Calculated properties

We ran r²SCAN+rVV10 on Tl4NpSe4 in C2/m and found that its energy separation between the spin-up and spin-down valence band maxima is 0.26 eV and its opposite-spin conduction band edge above the CBM is 0.70 eV.
When K3RhV2O8 in P-3m1 is calculated with r2SCAN, the average Bader volume per K atom is 18.1 Å3, the average Bader volume per Rh atom is 11.5 Å3, the average Bader volume per V atom is 7.5 Å3 and the average Bader volume per O atom is 15.2 Å3.